At the r2SCAN+rVV10 level, a surface Co atom (bonded to 7 Si, and to Ge of the adsorbate; 0.5 Å below the adsorbate-free surface's top heavy atom) beside reacted GeH4 (split into GeH2 (on Co and Si) and 2 × H (on Si)) on bare CoSi2(111), ending in a Si-Co-Si trilayer (coverage 0.91 per nm²) (remark: other products may be lower) shows a min. Co-Si bond distance of 2.27 Å, a largest bonded Co–Si distance of 2.39 Å and a Co–Ge(ads) bond length of 2.29 Å.